First-principles data

[r²SCAN] (010) WIrO₄ surface in Cmmm, No. 65, slab thickness = 6.7 Å (remark: doubtful: it includes the strain energy of another functional's geometry): surface energy = 1.23 J/m²
[PBE] MgZnO2 in C2/m, (100) surface, 12.9 Å film: surface energy = 0.73 J/m²
[PET-OMat-S (machine-learned potential)] (010) ScAlN₂ surface in Pna2₁, No. 33, slab thickness = 13.7 Å: surface energy = 1.66 J/m²
[r2SCAN+D3(BJ)] (010) LaSbO₄ surface in Pbcn, No. 60, slab thickness = 12.9 Å: surface energy = 1.19 J/m²
[PET-MAD-S 1.6+D3(BJ) (machine-learned potential)] (101̄0) wurtzite CuI surface, slab thickness = 7.4 Å: surface energy = 0.30 J/m²
[SevenNet-0 (machine-learned potential)] (100) tetragonal ZrO₂ surface, slab thickness = 9.0 Å: surface energy = 1.24 J/m² [experiment: ZrO2 (tetragonal, P42/nmc): mean surface energy 0.9 J/m² (powder, nanostructure, surface enthalpy, nanocrystalline, area from XRD crystallite size, oxide melt solution calorimetry)]
[LDA] (112̄0) Al₂PAs surface in R3m, No. 160, slab thickness = 9.9 Å (remark: doubtful: it includes the strain energy of another functional's geometry): surface energy = 1.04 J/m²
[MACE-MPA-0 (machine-learned potential)] (100) CaMnSi surface in P4/nmm, No. 129, slab thickness = 3.9 Å: surface energy = 1.16 J/m²
[PBEsol] (0001) InCu₃O₂ surface in R3̄m, No. 166, slab thickness = 9.7 Å: surface energy = 0.18 J/m²
[PBE+D3] CaMgS2 in R-3m, (10-10) surface, 4.5 Å film (remark: doubtful: it includes the strain energy of another functional's geometry): surface energy = 0.93 J/m²
[PBE] (100) Cd₅S₂Se₂Te surface in I4̄m2, No. 119, slab thickness = 4.3 Å (remark: doubtful: it includes the strain energy of another functional's geometry): surface energy = 0.25 J/m²
[LAK] (110) rock-salt SnSe surface, slab thickness = 14.7 Å (remark: doubtful: it includes the strain energy of another functional's geometry): surface energy = 0.18 J/m²
[PBE] (112̄0) ZrTiN₂ surface in R3̄m, No. 166, slab thickness = 7.8 Å (remark: doubtful: it includes the strain energy of another functional's geometry): surface energy = 2.61 J/m²
[PBE] (100) HfSiSe surface in P4/nmm, No. 129, slab thickness = 5.3 Å: surface energy = 1.80 J/m²
[PBEsol] clinocervantite (SbO₂), (001) slab, slab thickness = 11.7 Å: surface energy = 1.29 J/m²
[MACE-MPA-0 (machine-learned potential)] (100) ZrTaIr₂Si₂ surface in Pmn2₁, No. 31, slab thickness = 5.8 Å: surface energy = 2.54 J/m²
[r²SCAN] (110) zinc-blende InSb surface, slab thickness = 4.6 Å: surface energy = 0.37 J/m²
[PBEsol] (110) rock-salt CaTe surface, slab thickness = 15.6 Å: surface energy = 0.69 J/m²
[PET-OMAD-S (machine-learned potential)] In3Ga2P3As2 in Imm2, (100) surface, 6.2 Å film: surface energy = 0.69 J/m²
[WC] (110) B2 CoAl surface in Pm3̄m, No. 221, slab thickness = 22.2 Å (remark: doubtful: it includes the strain energy of another functional's geometry): surface energy = 2.37 J/m²
[PET-OMat-S+D3(BJ) (machine-learned potential)] (101̄0) 3R-CuInO₂ surface, slab thickness = 4.8 Å: surface energy = 1.55 J/m²
[LDA] (112̄0) CdZn₄S₃Te₂ surface in R3m, No. 160, slab thickness = 8.3 Å (remark: doubtful: it includes the strain energy of another functional's geometry): surface energy = 0.35 J/m²
[LDA] (100) TiSiGe surface in C2/m, No. 12, slab thickness = 13.7 Å (remark: doubtful: it includes the strain energy of another functional's geometry): surface energy = 1.71 J/m²
[PET-OMat-S (machine-learned potential)] (110) Pd₂BC₂ surface in I4/mmm, No. 139, slab thickness = 4.1 Å: surface energy = 0.86 J/m²